Simulation summary

HSE06 predicts that rhombohedral Na₂SrBe₂F₈ in #166 (+2.4% shear deformation between [112̄0] and [11̄00]) (remark: doubtful) has a direction-averaged hole mass mh (harmonic mean) of 5.017 m0.